## tantalum niobium molybdenum boride Ta₂NbMoB₄ in Amm2
PBEsol results
reflectance at 589 nm: 49.85 %
refractive index at 589 nm: 2.991
refractive index at 193 nm: 1.963

## SnBiSe3 in R-3
rev-vdW-DF2 results
reflectance at 589 nm: 44.13 %
refractive index at 589 nm: 4.309
extinction coefficient at 589 nm: 1.632
refractive index at 193 nm: 1.178
extinction coefficient at 193 nm: 2.154

## HgTe in F-43m, Sb substituting for Hg, 12.5% Sb
r2SCAN-L results
reflectance at 589 nm: 37.08 %
refractive index at 589 nm: 3.204
extinction coefficient at 589 nm: 1.642
refractive index at 193 nm: 1.236
extinction coefficient at 193 nm: 1.904

## HfZr3O8 in I-42m, neutral Li interstitial, 24-atom cell
AK13 results
reflectance at 589 nm: 13.74 %
refractive index at 589 nm: 2.167
extinction coefficient at 589 nm: 0.137
refractive index at 193 nm: 2.860
extinction coefficient at 193 nm: 0.817

## MgZnCdS₂Se in Cc
SCAN0 results
reflectance at 589 nm: 13.65 %
refractive index at 589 nm: 2.172
extinction coefficient at 589 nm: 0.000
refractive index at 193 nm: 2.855
extinction coefficient at 193 nm: 1.042

## Hf3Ru2NiGa2Al in Amm2
r2SCAN results
reflectance at 589 nm: 52.72 %
refractive index at 589 nm: 3.417
extinction coefficient at 589 nm: 3.065
refractive index at 193 nm: 1.514
extinction coefficient at 193 nm: 2.475

## cassiterite (stannic oxide), Ge replacing O, dopant: Ge, 12.5%
r2SCAN results
reflectance at 589 nm: 19.79 %
refractive index at 589 nm: 2.252
extinction coefficient at 589 nm: 0.809
refractive index at 193 nm: 2.209
extinction coefficient at 193 nm: 0.966

## cadmium silicide Cd₂Si in Fm-3m
PBEsol results
reflectance at 589 nm: 60.20 %
extinction coefficient at 589 nm: 3.867
extinction coefficient at 193 nm: 1.944

## Li3ZnAg3 in Amm2
PBEsol results
remark: doubtful: it relaxed to a cell whose proportions differ from the given one's by over 8%
reflectance at 589 nm: 88.78 %
refractive index at 589 nm: 0.562
extinction coefficient at 589 nm: 4.196
refractive index at 193 nm: 0.777
extinction coefficient at 193 nm: 1.361

## BaCoSe₂O₈ in C2/m
PBEsol results
remark: doubtful: the cell isn't fully relaxed
reflectance at 589 nm: 14.26 %
refractive index at 589 nm: 2.206
extinction coefficient at 589 nm: 0.112
refractive index at 193 nm: 1.843
extinction coefficient at 193 nm: 0.508

## ZrTi5Fe4Cu2 in I4/mmm
r2SCAN results
reflectance at 589 nm: 52.89 %
refractive index at 589 nm: 3.952
extinction coefficient at 589 nm: 3.006
refractive index at 193 nm: 0.885
extinction coefficient at 193 nm: 2.447

## cadmium zinc mercury sulfide Cd₄ZnHgS₆ in Cm
r2SCAN results
remark: doubtful: the k-mesh, or the interpolation on it, may be too coarse
reflectance at 589 nm: 19.74 %
refractive index at 589 nm: 2.574